{"compound": "trigonal Ga3NPAs", "space_group": "P3m1, No. 156", "method": "SevenNet-l3i5 (machine-learned potential)", "elastic modulus C44 [GPa]": 29.35}
{"compound": "cubic ordered KBr0.25Cl0.75", "space_group": "Im-3m, No. 229", "method": "GGA-PBE", "incompressibility [GPa]": 19}
{"compound": "rhombohedral Ni3TeP3Cl3", "space_group": "R3, No. 146", "system": "sheet, N = 2 layers", "method": "PBE+D3(BJ)", "remark": "doubtful", "vacuum work function [eV]": 4.12}
{"compound": "vanadium(IV) oxide(R)", "system": "(100) surface, film thickness 11.5 Å", "method": "GGA-PBEsol", "remark": "doubtful: it includes the strain energy of another functional's geometry", "specific surface energy [J m⁻²]": 0.82}